Simulation summary

| crystal | space group | functional | shear modulus (Hill average) [GPa] | Young's modulus (Hill average) [GPa] | Poisson's ratio (Hill average) | longitudinal speed of sound in a polycrystal [km/s] | transverse speed of sound in a polycrystal [km/s] | elastic Debye temperature [K] |
|---|---|---|---|---|---|---|---|---|
| GeHf3O8 | P2/m, No. 10 | PET-OMAD-S (machine-learned potential) | 103.7 | 268.2 | 0.293 | 6.362 | 3.441 | 504.6 |